Calculated properties

| Compound | Symmetry | Case | Method | Remark | Result | observed |
|---|---|---|---|---|---|---|
| Y$_2$Hf$_2$Rh$_3$ | R$\bar{3}$m | - | DFT (LDA) | doubtful: it includes the strain energy of another functional's geometry | formation energy per atom -0.76 eV/atom | - |
| In$_3$Al$_2$Ga$_2$N$_2$As$_5$ | Cm | - | AK13 | - | m$_e$* 0.08 m0 | - |
| full-Heusler MnRu$_2$Sb | - | - | DFT-HSE06 | - | formation energy per atom -0.39 eV/atom | - |
| Nb$_2$O$_5$ | Pnma | - | DFT-PBEsol | - | m$_e$* 1.03 m0 | Nb2O5 (α): electron mass = 4 m_e (oxygen-deficient, n-type, Seebeck effect) |
| VNi5As | P4/mmm | - | DFT-r2SCAN | - | magnetic moment per atom 0.19 μ_B/atom | - |
| WTi$_2$S$_6$ | C2/m | - | r2SCAN+rVV10 | - | theoretical E$_g$ 0.00 eV | - |
| Pb$_2$Ge$_3$O$_8$ | C2/m | - | DFT-PBEsol | - | m$_e$* 0.50 m0 | - |
| GaB$_4$As$_3$PSb | P1 | - | DFT-r2SCAN | doubtful | m$_e$* 0.30 m0 | - |
| LaLuO$_3$ | P3m1 | biaxially strained by -0.8% in the (11$\bar{2}$0) plane | PET-OMat-S (machine-learned potential) | - | mean atomic volume 14.6 A^3/atom | - |
| C$_{42}$H$_{24}$N$_{16}$S$_2$ | P$\bar{1}$ | - | optB86b-vdW | doubtful: it includes the strain energy of another functional's geometry | formation energy per atom 0.14 eV/atom | - |
| antifluorite K$_2$SnCl$_6$ | - | biaxially strained by -1% in the (001) plane | HSE06@PBE | - | theoretical min. direct gap 3.711 eV | - |
| KCdPS$_4$ | I$\bar{4}$ | - | SevenNet-0 (machine-learned potential) | - | mean atomic volume 30.3 A^3/atom | - |
| Pb$_2$SiC | R3m | - | DFT-PBEsol | - | average DOS within approximately ±0.2 eV of the Fermi level 0.319 states/eV per atom | - |
| MnFe$_3$Co$_3$Pt | P4mm | biaxially strained by -1% in the (001) plane | DFT (LDA) | not the ground state; doubtful | E(ε) − E(0) 2.853 meV/atom; mean biaxial stress (tension positive) -4.550 GPa | - |
| Si3Ge2Sn | I-4m2 | - | DFT-PBEsol | without LO-TO splitting | highest Γ-point phonon frequency 451 cm-1 | - |
| MnPdNi$_4$ | F$\bar{4}$3m | up-up-down-down antiferromagnetic order | BEEF-vdW | - | magnetic moment per atom 0.00 μ_B/atom | - |